Within ωB97M-V//ωB97X-D3(BJ), the gas-phase dissociation CoCl2(PMe3)⁺ → CoCl(PMe3) + Cl⁺ (remark: not checked against measurements) is found to have a dissociation energy at 0 K of 8.36 eV.

An O atom (bonded to 1 In and 2 Ga; 2.97 Å from the defect) (the higher in coupling of 2 such) at an O vacancy holding one H (charge +1; as H on metal; the missing O was bonded to 2 In and 1 Ga; nearest metals Ga at 1.8 Å, In at 2.2 Å, In at 3.0 Å, Ga at 3.7 Å and Ga at 3.7 Å) in amorphous InGaZnO4 was studied in LAK on r²SCAN geometries (remark: such values missed their lab check; a learned potential made the glass), where its quadrupole coupling C_Q of ¹⁷O equals 5.80 MHz.

Within DFT-HSE06, Se at a substitutional site in diamond cubic silicon (Fd-3m) (remark: a further charge may be stable) is found to have a highest stable charge of 2 e and a lowest stable charge of 0.00 e.

dissociation of adsorbed SiCl2 into SiCl* and Cl* on Si-terminated Mo3Si(110) was studied in RPBE//rev-vdW-DF2, where its activation barrier from the adsorbed reactant equals 0.31 eV and its energy of the transition state relative to the gas-phase reactant equals -1.35 eV.

bcc Mo(110) roughened by a half-monolayer strip of its own atoms between two straight steps (step spacing ≈ 12.9 Å, surface cell area 70 Å²) was studied in LAK + Boltzmann transport (remark: the same calculation in r2SCAN missed its lab check), where its diffuseness 1 - p of electron scattering (share of drift momentum lost, 0 if specular) equals 0.523, its added resistivity times thickness per surface of a thick film (averaged over current directions) equals 5.69 μΩ cm nm, its added resistivity times thickness per surface of a thick film (current along [1-1-1], parallel to the steps) equals 3.65 μΩ cm nm and its added resistivity times thickness per surface of a thick film (current along [1-12], across the steps) equals 7.70 μΩ cm nm.

Intact adsorbed HCOOH on clean anatase TiO2(101) (θ = 0.86 nm⁻²) was studied in r²SCAN on r²SCAN+rVV10 geometries, where its shift of the vacuum level by the adsorbate (relative to the adsorbate-free surface) equals -0.45 eV.

Within DD-r²SCAN, Mg on the Si site neighboring interstitial H in low quartz (silicon dioxide) (total spin moment of 0 μB in the +1 charge state and 1 μB in the 0 charge state, with a metastable structure in the +1 charge state) (remark: it has rearranged away from the named sites; a lower electronic state was found; one vibration describes it poorly; from an extrapolated curve; such barriers missed their lab check, and real ones can be far lower) is found to have a classical capture barrier from the configuration-coordinate curves (electron capture at charge +1) of 0.35 eV.

the aqueous equilibrium [MoO3(OH)]⁻ + C2H4O3 ⇌ [MoO2(C2H2O3)(OH)(H2O)]⁻ (ligand, in any protonation state: glycolate) was studied in ωB97M-V/SMD//B3LYP-D4 with 12 explicit outer waters (remark: not checked against measurements, and ωB97M-V/SMD's mean absolute error on binding constants is 1.8 log units), where its log10 of the equilibrium constant at 25 °C equals 5.7 and its standard Gibbs energy of reaction at 25 °C equals -32.5 kJ/mol.

Within DFT-r2SCAN, interstitial W in β-gallia (remark: the spin is unsure; a lower state may be missing) is found to have a local moment on the W atom (charge +4, in its PAW sphere) of 1.70 μB, a local moment on the W atom (charge +3, in its PAW sphere) of 0.90 μB and a local moment on the W atom (charge +2, in its PAW sphere) of 1.61 μB.

Within r²SCAN+rVV10 on rescaled r²SCAN geometries, O bound to the Si vacancy in TiSi2 (titanium disilicide) (Cmcm) (most stable of the nonequivalent Si vacancy sites, O with 1 Si and 2 Ti neighbors, including vacancy formation, O and Si chemical potentials set by O2 gas and pure Si) (remark: not checked against measurements) is found to have a solution energy (without zero-point energy) of -1.17 eV and a solution energy (with zero-point energy from r2SCAN) of -1.15 eV.

The reaction Si-O + NH3 → Si-NH2 + H-O of one molecule with one Si-O bond in porous low-k organosilicate glass (SiCOH) with two methyl groups per three Si atoms (simulated as Si27C18O45H54) (one site picked for a low-lying TS, d(Si–O) = 1.64 Å, ∠Si–O–Si = 128°, attacked Si bound to 3 O + 1 C, leaving O to 2 Si) was studied in transition-state theory on r²SCAN+rVV10 (remark: not checked against measurements; the glass is a bond-switching model; no tunnelling or back reaction), where its log10 of the prefactor in s⁻¹ (including the zero-point term, 25 °C) equals 11.5, its log10 of the rate constant in s⁻¹ (once the molecule is beside the bond, 400 °C) equals 3.1, its log10 of the rate per bond in s⁻¹ (in equilibrium with the gas at 1 bar, 400 °C) equals -2.6, its log10 of the prefactor in s⁻¹ (including the zero-point term, 400 °C) equals 11.3, its log10 of the rate constant in s⁻¹ (once the molecule is beside the bond, 900 °C) equals 6.5 and its log10 of the rate per bond in s⁻¹ (in equilibrium with the gas at 1 bar, 900 °C) equals 0.8.

a vacuum-separated HfO2 (011) slab containing 8 cation planes and constructed from the non-centrosymmetric orthorhombic structure (space group Pca2_1) (polar c direction, ε∥ = +3% (biaxial), both faces bare, their signs taken from the polarization as cut) was studied in HSE06 on r²SCAN+rVV10 geometries (remark: not checked against measurements; the film left that phase as it relaxed, and what it became depends on the search), where its excess energy per surface area (mean of both faces, relative to the equally strained crystal) equals 1.323 J/m², its energy relative to the bulk monoclinic (P21/c) phase without strain equals 539.3 meV per cation and its vacuum level at the polarization's positive face minus that at its negative face equals 0.00 eV.

Within r²SCAN+rVV10, a vacuum-separated Hf0.5Zr0.5O2 (010) slab containing 12 cation layers and constructed from the monoclinic structure (space group P21/c) (bare, with alternating planes of hafnium and zirconium) (remark: not checked against measurements; the k-mesh can miss a band edge) is found to have an ionisation energy (face with the higher vacuum level) of 8.18 eV, an ionisation energy (face with the lower vacuum level) of 8.11 eV, an electron affinity (face with the higher vacuum level) of 4.15 eV, an electron affinity (face with the lower vacuum level) of 4.07 eV and a theoretical band gap (counting any surface states) of 4.03 eV.

Within DFT-r2SCAN, O at the coincidence interface of Cu(111) with Al-terminated α-Al2O3(0001) (one solute atom per 0.72 nm², matched at 13:4 surface cells, rotated by 13.9°, Al2O3 strained by -4.2% and -4.2%) (remark: this method missed its lab check; an idealized interface, with no sites tried inside the Al2O3; the cell's two interfaces act on each other across the thin layer; the fracture surfaces are metastable) is found to have a Rice-Wang change in the work of separation per solute atom (negative if embrittling) (solute on the Cu fracture surface) of 0.29 eV and a change in the work of separation per area (solute on the Cu fracture surface) of 0.06 J/m².

Within PBE0-D3(BJ), the gas-phase reaction GeH3(NHMe) → GeH2 + MeNH2 (remark: not checked against measurements) is found to have a reaction enthalpy at 298 K of 152.8 kJ/mol and a reaction entropy at 298 K and 1 bar of 146 J/(mol K).

Within ωB97M-V//ωB97X-D3(BJ), the dipolar dissociation (DD) channel e + TiH2Cl2 → Cl⁻ + [TiH2Cl]⁺ + e (gas phase, rearranged cation) (remark: not checked against measurements; unsure, as CCSD(T) disagrees) is found to have a thermochemical threshold energy at 0 K of 8.04 eV.

Within harmonic transition-state theory on r²SCAN+rVV10//rev-vdW-DF2, the dissociation of adsorbed AlH2F into adsorbed AlH2 and F on W(110) (remark: the same calculation in rev-vdW-DF2 missed its lab check on barriers) is found to have a log10 of the forward rate constant in s⁻¹ (200 °C) of -1.0, a log10 of the forward rate constant in s⁻¹ (300 °C) of 1.4, a log10 of the forward rate constant in s⁻¹ (400 °C) of 3.1, a log10 of the backward rate constant in s⁻¹ (300 °C, per site at unit coverages) of 10.3 and a log10 of the reaction probability per collision from the gas (300 °C) of 0.0.

An O atom (in ClMoO2; bonded to Mo; accepting an H bond from O; one of 2 alike) of the adsorbed product of the step O-H* + MoO2Cl2 → O-MoO2Cl* + HCl on hydroxylated rutile SnO2(110), with 4.7 terminal OH and 4.7 bridging OH per nm² (coverage 0.78 per nm²) was studied in PBEsol ΔSCF on r²SCAN+rVV10 geometries (remark: its lab check passed, but had no case like this; the product may have lower forms), where its core-level O 1s binding energy (from the vacuum level of the adsorbate-free surface, calibrated to one measured line) equals 535.97 eV and its core-level O 1s binding-energy shift (relative to the substrate's own line) equals 0.03 eV.

Within r²SCAN+rVV10, the reaction aniline → NHPh* + H* (by N-H scission) on clean cobalt (0001) surface (0.84 nm² of surface per supercell) is found to have a N-H distance at the transition state (a bond that the reaction breaks) of 1.51 Å, a lower bound on the transition state's imaginary frequency of 1163 cm-1 and a zero-point correction to the transition-state energy (relative to the separated reactants) of -0.26 eV.

gaseous BiMe2 was studied in PBE0-D3(BJ), where its dipole moment equals 0.12 D, its HOMO energy equals -5.34 eV, its theoretical HOMO-LUMO gap equals 3.03 eV, its zero-point energy equals 186.1 kJ/mol, its standard entropy at 298 K equals 333 J/(mol K) and its harmonic wavenumber of the strongest infrared band equals 478 cm-1.

The reaction Hf(HCOO)2* + F* + HCOOH(g) → Hf(HCOO)3* + HF(g) at a top Hf atom (originally bonded to 6 F) on HfF4(100) (1.52 nm² cell) was studied in HSE06-D3(BJ)//r²SCAN+rVV10 (remark: not checked against measurements), where its reaction energy of the ligand's uptake equals -0.49 eV.

Within RPBE, a perfect crystal of hcp Ru (tension normal to (10-12) at 0 K, lateral lattice fixed, no shear, smallest cell so no slip is possible, tensile stress positive) is found to have a normal stress (at 14.25% strain) of 35.4 GPa, a normal stress (at 15% strain) of 35.1 GPa, a normal stress (at 18% strain) of 33.5 GPa and a normal stress (at 21% strain) of 32.8 GPa.

Within DD-PBE0 on HSE06 geometries, N on the O site neighboring interstitial H in rutile germanium oxide (charge +1, spin 1/2, about Cs symmetry, nucleus: N with 3 Ge at 1.90 to 1.95 Å, part of the defect and with the most spin) is found to have an isotropic ¹⁴N hyperfine coupling a of 34.7 MHz, an axial ¹⁴N hyperfine coupling b (A∥ = a + 2b) of 42.5 MHz, a quadrupole coupling eQVzz/h of ¹⁴N of 3.67 MHz and a net spin on the atom (in its Voronoi cell) of 0.895 electrons.

Within B2GP-PLYP-D3(BJ)//ωB97X-D3(BJ), the gas-phase dissociative ionization e⁻ + RuOF2 → RuOF + F⁺ + 2 e⁻ (remark: not checked against measurements; a ground state's spin is unsure; spin-contaminated) is found to have a thermochemical threshold energy at 0 K of 21.65 eV.

Within harmonic transition-state theory on RPBE//rev-vdW-DF2, the reaction Al(C2H5)3* → Al(C2H5)2* + C2H5* on Al/Ni-terminated NiAl(110) precovered with 3.2 C2H5 per nm² (slab area 0.94 × 10⁻¹⁴ cm² per cell) (remark: the saddle has no imaginary mode on a rigid slab; may be too fast, as any rise to the separated fragments isn't counted; the reactant is unbound in this method, so this means little) is found to have a log10 of the forward rate constant in s⁻¹ (200 °C) of 10.7, a log10 of the forward rate constant in s⁻¹ (300 °C) of 11.0 and a log10 of the forward rate constant in s⁻¹ (400 °C) of 11.2.

Within ωB97M-V//ωB97X-D3(BJ), Br atom loss from gaseous NbO2Br to form NbO2 (remark: not checked against measurements) is found to have a bond dissociation energy at 0 K of 4.08 eV.

the VN(111)/Pca2_1-HfO2(111)/VN(111) junction in short circuit with N termination of both electrodes (6 cation planes thick, rock-salt VN strained to fit the film, abrupt single-domain model, polarization counted from cubic fluorite, at the interface that the polarization points toward) was studied in r²SCAN+rVV10 (remark: not checked against measurements; the electrode is strained by up to 7.3%; an electrode reconstructed), where its areal density of contacts from the film's O to the electrode's V equals 4.5 per nm², its shortest length of contacts from the film's O to the electrode's V equals 1.90 Å, its mean length of contacts from the film's O to the electrode's V equals 1.98 Å, its areal density of contacts from the film's Hf to the electrode's N equals 6.7 per nm², its shortest length of contacts from the film's Hf to the electrode's N equals 2.24 Å and its mean length of contacts from the film's Hf to the electrode's N equals 2.28 Å.

Within HISS, a-In-Ga-Zn-O (In:Ga:Zn = 1:4:1) containing an O_i defect (at a site where it rests at charge 0 as a peroxide ion, with O bonded to Zn at 1.96 Å, Ga at 2.08 Å, and O bonded to Ga at 1.88 Å, Zn at 2.08 Å) (remark: a learned potential made the glass; not checked against measurements, and a related check on crystals missed; a single hole may be bound too weakly; one site in one model) is found to have an effective correlation energy U of -0.93 eV.

the reaction Ir(EtCp)(cod)(g) + 39/2 H2(g) → Ir(s) + 15 CH4(g) (cod: 1,5-cyclooctadiene) was studied in rev-vdW-DF2 (remark: this method missed its lab check, putting depositions too far uphill), where its electronic reaction energy equals -15.39 eV, its reaction free energy with each gas at 1 bar (200 °C) equals -10.68 eV, its reaction free energy with each gas at 1 bar (300 °C) equals -10.27 eV and its reaction free energy with each gas at 1 bar (400 °C) equals -9.79 eV.

Within r²SCAN + T-matrix and Boltzmann transport, H on the N site in beta-silicon nitride (P63/m) (uncharged defect, N sublattice (2c, on the C3 axis), H displaced from the ideal site on relaxation, orientation-averaged) (remark: this method missed its lab check; rough, as it's largely extrapolated to long waves; this method makes the pure crystal's conductivity far too high; rough, as an atom is too loosely held to be harmonic) is found to have a lattice thermal conductivity at 300 K (1e21 defects/cm³) of 24.4 W/(m K).

S substituting for Cu at the (101)[010] symmetric tilt grain boundary in θ-CuAl2 (1.08 solute atoms per nm²) was studied in DFT-PBEsol (remark: not checked against measurements; a lower structure of the clean boundary exists), where its segregation energy from the same sort of site in bulk CuAl2 (negative if bound) (most stable site) equals -0.60 eV.

Within RPBE, the W-terminated WC-type WC(0001) / bcc Mo(110) junction (bottom → top, 14:15 surface cells, ε_max = 1.1%, close-packed rows ∥) (remark: the same calculation in r2SCAN missed its lab check; an idealized interface) is found to have a work of adhesion (between the lower WC and the upper Mo) of 4.80 J/m².